[rev-vdW-DF2] orthorhombic P2Se5 (Fdd2): calculated smallest direct gap = 0.305 eV
[PET-MAD-S 1.6 (machine-learned potential)] monoclinic VTaZrSi6 (P2), uniaxial [010] strain of +0.75%: volume = 14 Å³/atom
[MACE-MPA-0 (machine-learned potential)] rhombohedral Zr7Pb2O16 (R-3): formation energy = -3.2 eV/atom
[DFT (LDA)] monoclinic Mo5Ta (P2/m): density of states within about 0.2 eV of the Fermi level = 0.512 states/eV per atom
[SevenNet-l3i5 (machine-learned potential)] tetragonal NbZrSr2O6 (P4/mmm): shear modulus (Hill average) = 69.79 GPa, Young's modulus (Hill average) = 182.0 GPa, Poisson's ratio (Hill average) = 0.304, longitudinal speed of sound in a polycrystal = 6.824 km/s, transverse speed of sound in a polycrystal = 3.622 km/s, elastic Debye temperature = 497.5 K
[rev-vdW-DF2] ZnSiS3, free-standing 2D crystal, at the lattice parameters of CdSiS3: mean distance to the nearest neighbour = 2.313 Å, height between the outermost atoms = 5.966 Å, mean distance from the Zn site to its 3 nearest neighbours = 2.201 Å
[GFN1-xTB (tight binding)] orthorhombic Al2GaAs3 (Imm2), uniaxial [100] strain of -2.4%: energy relative to the unstrained cell = 3.378 meV/atom, uniaxial stress, positive in tension = -2.049 GPa
[DFT-PBEsol] orthorhombic AlGa6Sb7 (Imm2), under 3 GPa pressure (remark: doubtful): electron effective mass = 0.12 m_e
[DFT-PBEsol] monoclinic ScYSi2O7 (C2), +3.6% (001) biaxial strain: volume = 12 Å³/atom
[vdW-DF-C09] hexagonal Al3Nb2Ti3 (P63/mcm), -1.5% (10-10) biaxial strain: calculated band gap = 0.0 eV
[DFT-PBEsol] tetragonal ZrPbO3 (P4mm), at the lattice parameters of PbTiO3: calculated smallest direct gap = 2.510 eV
[revPBE+D3(BJ)] rhombohedral AlGa2InS6 (R3): hole mass (harmonic mean over directions) = 0.640 m_e
[DFT-PBEsol] defect chalcopyrite Ga2ZnTe4: volume = 30 Å³/atom
[DFT-PBE] orthorhombic InSc2B3N6 (Amm2): density = 4.044 g/cm³, mean distance to the nearest neighbour = 1.580 Å, lattice constant a = 4.520 Å, lattice constant b = 5.179 Å, lattice constant c = 11.27 Å, mean distance from the B site to its 6 nearest neighbours = 2.169 Å
[MACE-MPA-0 (machine-learned potential)] orthorhombic GeBi2S2Te2 (Imm2): formation energy = -0.2 eV/atom
[DFT-PBE] In (I4/mmm), at 8 GPa: lattice constant a = 3.186 Å, lattice constant c = 4.638 Å, density = 8.099 g/cm³, mean distance to the nearest neighbour = 3.186 Å, shortest distance from In to its first shell of neighbours = 3.186 Å, longest distance from In to its first shell of neighbours = 3.233 Å [expt.: In (A6, I4/mmm) at ambient pressure: a = 4.594 Å (293 K), density = 7.31 g/cm³ (298 K)]